We ran LAK on r2SCAN geometries on an O atom (bonded to 2 In, 1 Ga and 2 Zn; to 1 In, 1 Ga and 2 Zn without the defect; 2.61 Å from the defect) at interstitial H (charge +1; as a hydroxyl; nearest metals Zn at 2.4 Å, Ga at 2.5 Å, In at 2.7 Å, In at 2.7 Å and In at 3.0 Å) in a-InGaZnO (In:Ga:Zn = 5:1:6) (remark: such values missed their lab check; a learned potential made the glass; includes a lasting rearrangement of the glass) and found that its ¹⁷O quadrupolar coupling constant C_Q is -2.13 MHz.
We ran r2SCAN+rVV10 on a loss peak (mostly the umbrella of CH3 bonded to Al) in the infrared difference spectrum (after less before, reacting groups only, field normal to the surface, 20 cm-1 line width) of the step O-AlMe(OiPr)* + H2O → O-Al(OH)(OiPr)* + CH4 (earlier: AlMe2(OiPr) monomer binds at O-H and loses Me as CH4) on amorphous InGaZnO4 surface with 6.9 OH groups per nm² (1.2 nm² cell) (remark: such values missed their lab check in r2SCAN+rVV10; one small patch, and a learned potential made the glass; the product may have lower forms) and found that its harm. freq. is 1213 cm-1.
We ran r2SCAN+rVV10 with HSE06 band edges on Mg_i in triclinic Ge4Se3S (P-1) (an ordered alloy) (remark: a lower state may be missing; the guest may have taken a host atom's site) and found that its (+2/0) level relative to the valence band maximum is 0.78 eV and its (+2/0) level's depth below the conduction band minimum is 0.68 eV.
When the etch step *Ga + *AsH2 + HF(g) → *Ga-F + AsH3(g) (HF turning AsH2 into AsH3; once the site has reacted with 2 HF) on clean GaAs(110) (1.35 nm² cell) is calculated with r2SCAN+rVV10, the length of the new gallium–fluorine bond in the reaction product is 1.81 Å.